{"formula": "AlCo2FeC", "sg": "P4/mmm, no. 123", "case": "(100)-plane biaxial strain: +2%, cell clamped out of plane", "xc": "DFT-PBEsol", "magnetic moment [μB per atom]": 0.2}
{"formula": "InGaSTe2", "sg": "Cc", "xc": "TASK", "electron effective mass [electron masses]": 0.40}
{"formula": "MgB2GeO6", "sg": "R-3, no. 148", "case": "biaxial ε_∥ = +1.5%, (11-20) plane", "xc": "DFT-r2SCAN", "static dielectric constant": 9}
{"formula": "PbSe2", "sg": "I4/mcm", "xc": "vdW-DF3-opt2", "remark": "without LO-TO splitting", "highest zone-center phonon [cm⁻¹]": 253}